According to DFT (PBE), the (11-20) surface of WN2 (P63/mmc) (8.7 Å film) (remark: doubtful: it includes the strain energy of another functional's geometry) has a surface energy of 3.4 J/m².

According to DFT (PBEsol), the beta-SbO₂ (001) surface (C2/c, No. 15) (thickness t = 9.1 Å) has a work function of 6.4 eV.

According to SCAN, an atomically thin sheet of GeSb₂Te₄ (R3m, No. 160) (1L nanosheet) (remark: doubtful) has an ionization energy of 4.7 eV.

At the DFT (PBE) level, PdCs₂Br₄ (P4/mmm, No. 123) shows a volume of 45 Å³ per atom.

According to DFT (PBEsol), the (110) surface of chalcopyrite CdSnAs2 (I-42d) (6.5 Å film) has a mean distance to the nearest neighbour of 2.598 Å, a distance between the film's outermost nuclei of 5.029 Å and a shortest distance between two atoms of 2.535 Å.

According to HSE03, the In_{Si} defect in SiGe₃O₈ (C2, No. 5) (1/4 substitution) has a calculated widest gap near the Fermi level of 4.383 eV, a calculated gap between filled and empty levels of 0.315 eV, a net spin moment of the cell of 1 μB and a largest spin moment on one atom of 0.322 μB.

At the DFT (PBE) level, a (0001) slab of Tl (~14 Å thick, outermost Tl replaced by Cd) shows a mean distance to the nearest neighbour of 3.374 Å, a height between the outermost atoms of 10.88 Å and a distance from a replaced site to the nearest atom of the rest of the film of 3.336 Å.

At the DFT-LDA level, Sb substituting for Sn (next to 4 S and 2 Te) in Sn2S3Te (Ima2) (1 in 8) (remark: doubtful) shows a net spin moment of the cell of 0.001 μB and a largest spin moment on one atom of 0.000 μB.

According to PET-MAD-S 1.6 (machine-learned potential), the zincblende SnGe (110) surface (H-passivated thin film, t = 6.6 Å) has a surface energy relative to the bulk and H2 molecules of 0.530 J/m².

At the DFT (PBEsol) level, FeTeSe (Pmn2₁, No. 31) (remark: doubtful: the gap is so narrow that the bands may be crossed or inverted) shows a calculated band gap of 0.1 eV.

According to SevenNet-0 (machine-learned potential), the As_{Ge} defect in GeSi₇ (P4̄2m, No. 111) (-2.25% (001) epitaxial strain, dopant fraction 1/4) has a substitution energy of -0.3 eV.

At the DFT (PBEsol) level, the (010) surface of InSc2N3 (Immm) (9.1 Å film) shows an electron affinity of 3.0 eV.

According to r2SCAN meta-GGA, the TiSi (100) surface (Cmmm, No. 65) (thickness t = 9.0 Å) has a work function of 3.9 eV.

At the DFT (PBEsol) level, the beta-Si₃N₄ (0001) surface (thickness t = 7.3 Å) shows an electron affinity of 3.9 eV. As measured, Si3N4 (amorphous) has an electron affinity of 2 eV.

According to PBE+D3(BJ), the AlIn₂SbAs₂ (112̄0) surface (P3m1, No. 156) (thickness t = 4.4 Å) (remark: doubtful: it includes the strain energy of another functional's geometry) has a surface energy of 0.5 J/m².

At the DFT-LDA level, an atomically thin sheet of ScCuAsCl (R3m, No. 160) (1L nanosheet) shows a density of states within about 0.2 eV of the Fermi level of 0.935 states/eV per atom and a largest spin moment on one atom of 0.000 μB.